First-principles data

Within r2SCAN meta-GGA, BiLaI₂F (P3m1) is found to have a net spin moment of 0.0 Bohr magnetons per atom.
Within r2SCAN meta-GGA, CuAg₂AsS₄ (Pmn2₁) is found to have a net spin moment of 0.0 Bohr magnetons per atom.
Within r2SCAN+rVV10, CsP₂ (Cmcm) is found to have a net spin moment of 0.0 Bohr magnetons per atom.
IrMg₂ (I4/mmm) was studied in r2SCAN meta-GGA, where its net spin moment equals 0.0 Bohr magnetons per atom.
Within r2SCAN meta-GGA, Zn₃Ir₄Fe (Im3̄m) is found to have a net spin moment of 0.0 Bohr magnetons per atom.
Ir₃Sc₃GeP₂ (P6̄2m) was studied in r2SCAN meta-GGA, where its net spin moment equals 0.0 Bohr magnetons per atom.
Hg₂CuCl₂ (P4̄m2) was studied in optB86b-vdW, where its net spin moment equals 0.1 Bohr magnetons per atom.
Within r2SCAN+rVV10, Sn2SbPS6 (Cmc21) is found to have a net spin moment of 0.0 Bohr magnetons per atom.
Within r2SCAN meta-GGA, Hf₂CdPbO₆ (R3) is found to have a net spin moment of 0.0 Bohr magnetons per atom.
NHF6 (I-42m) was studied in r2SCAN+rVV10, where its net spin moment equals 0.0 Bohr magnetons per atom.
Within r2SCAN+U, O2-lithium cobalt oxide (P6₃mc) is found to have a net spin moment of 0.0 Bohr magnetons per atom.
Within r2SCAN meta-GGA, Ru₂LuSi₂ (I4/mmm) is found to have a net spin moment of 0.0 Bohr magnetons per atom.
silver dicyanamide (Cmcm) was studied in optB86b-vdW, where its net spin moment equals 0.0 Bohr magnetons per atom.
lead bromocarbonate (P4/mbm) was studied in r2SCAN+rVV10, where its net spin moment equals 0.0 Bohr magnetons per atom.
Within GGA-PBEsol, AgMg₂Ca (Cmcm) is found to have a net spin moment of 0.0 Bohr magnetons per atom.
NiGe2S2 (P21/c) was studied in r2SCAN meta-GGA, where its net spin moment equals 0.0 Bohr magnetons per atom.